Computed values

With r2SCAN+U shifted to the HSE06 gap, we obtain for MnCrO4 (C2/m) a calculated onset above band gap of 0.17 eV, an onset of direct absorption at 10 per μm of 2.52 eV, a direct absorption at 589 nm of 0.00 per μm and an efficiency of an ideal solar cell 0.5 μm thick by direct absorption of 13.6 %. Calculations on the manganese chromium oxide MnCr3O8 (Cmc21) with r2SCAN+U shifted to the HSE06 gap yield a calculated onset above band gap of 0.12 eV, an onset of direct absorption at 10 per μm of 2.21 eV, a direct absorption at 589 nm of 0.00 per μm and an efficiency of an ideal solar cell 0.5 μm thick by direct absorption of 18.2 %. With r2SCAN+rVV10 shifted to the HSE06 gap, we obtain for cinnabar HgTe a calculated onset above band gap of 0.25 eV, an onset of direct absorption at 10 per μm of 2.12 eV, a direct absorption at 589 nm of 8.4 per μm and an efficiency of an ideal solar cell 0.5 μm thick by direct absorption of 23.2 %. With r2SCAN+rVV10 shifted to the HSE06 gap, we obtain for Cs2RbPdO2 (Pnnm) a calculated onset above band gap of 0.10 eV, an onset of direct absorption at 10 per μm of 1.87 eV, a direct absorption at 589 nm of 0.043 per μm and an efficiency of an ideal solar cell 0.5 μm thick by direct absorption of 12.0 %. With r2SCAN+rVV10 shifted to the HSE06 gap, we obtain for BaSI (C2/m) a calculated onset above band gap of 1.00 eV, an onset of direct absorption at 10 per μm of 5.17 eV, a direct absorption at 589 nm of 0.00 per μm and an efficiency of an ideal solar cell 0.5 μm thick by direct absorption of 2.6 %. Calculations on FeHBr4 (Cc) with r2SCAN+U+rVV10 shifted to the HSE06 gap yield a calculated onset above band gap of 0.06 eV, an onset of direct absorption at 10 per μm of 2.93 eV, a direct absorption at 589 nm of 0.00 per μm and an efficiency of an ideal solar cell 0.5 μm thick by direct absorption of 7.8 %. With r2SCAN shifted to the HSE06 gap + spin-orbit coupling, we obtain for the potassium rhodium telluride KRhTe2 (R-3m) a calculated onset above band gap of 0.54 eV, an onset of direct absorption at 10 per μm of 1.54 eV, a direct absorption at 589 nm of 50 per μm and an efficiency of an ideal solar cell 0.5 μm thick by direct absorption of 14.3 %. With r2SCAN+rVV10 shifted to the HSE06 gap, we obtain for the cesium rubidium tin iodide CsRbSnI4 (I4mm) a calculated onset above band gap of 0.00 eV, an onset of direct absorption at 10 per μm of 1.79 eV, a direct absorption at 589 nm of 13 per μm and an efficiency of an ideal solar cell 0.5 μm thick by direct absorption of 33.3 %. With r2SCAN shifted to the HSE06 gap, we obtain for the potassium beryllium arsenide KBeAs (P-6m2) a calculated onset above band gap of 0.91 eV, an onset of direct absorption at 10 per μm of 2.66 eV, a direct absorption at 589 nm of 0.76 per μm and an efficiency of an ideal solar cell 0.5 μm thick by direct absorption of 15.0 %. With r2SCAN+rVV10 shifted to the HSE06 gap, we obtain for Ba6AsN2Br3 (C2/m) a calculated onset above band gap of 0.13 eV, an onset of direct absorption at 10 per μm of 2.79 eV, a direct absorption at 589 nm of 0.75 per μm and an efficiency of an ideal solar cell 0.5 μm thick by direct absorption of 18.7 %. Calculations on the lithium lanthanum silver oxide LiLa4AgO8 (Cmmm) with r2SCAN shifted to the HSE06 gap yield a calculated onset above band gap of 0.56 eV, an onset of direct absorption at 10 per μm of 3.48 eV, a direct absorption at 589 nm of 0.00 per μm and an efficiency of an ideal solar cell 0.5 μm thick by direct absorption of 8.5 %. Calculations on UTeI (Pmmn) with r2SCAN+rVV10 shifted to the HSE06 gap yield a calculated onset above band gap of 0.02 eV, an onset of direct absorption at 10 per μm of 1.69 eV, a direct absorption at 589 nm of 19 per μm and an efficiency of an ideal solar cell 0.5 μm thick by direct absorption of 31.5 %. Calculations on chalcostibite CuSbS2 (Pnma) with r2SCAN+rVV10 shifted to the HSE06 gap yield a calculated onset above band gap of 0.11 eV, an onset of direct absorption at 10 per μm of 2.38 eV, a direct absorption at 589 nm of 7.4 per μm and an efficiency of an ideal solar cell 0.5 μm thick by direct absorption of 26.4 %. With r2SCAN shifted to the HSE06 gap, we obtain for the rubidium radium bismuth oxide RbRa2BiO5 (Immm) a calculated onset above band gap of 0.40 eV, an onset of direct absorption at 10 per μm of 3.48 eV, a direct absorption at 589 nm of 0.00 per μm and an efficiency of an ideal solar cell 0.5 μm thick by direct absorption of 4.3 %. Calculations on Bi4SnTe7 (P-3m1) with r2SCAN+rVV10 shifted to the HSE06 gap yield a calculated onset above band gap of 0.20 eV, an onset of direct absorption at 10 per μm of 1.24 eV, a direct absorption at 589 nm of 100 per μm and an efficiency of an ideal solar cell 0.5 μm thick by direct absorption of 23.8 %. Calculations on the yttrium silver selenide YAgSe2 (P-3m1) with r2SCAN shifted to the HSE06 gap yield a calculated onset above band gap of 0.47 eV, an onset of direct absorption at 10 per μm of 2.59 eV, a direct absorption at 589 nm of 0.00 per μm and an efficiency of an ideal solar cell 0.5 μm thick by direct absorption of 10.9 %.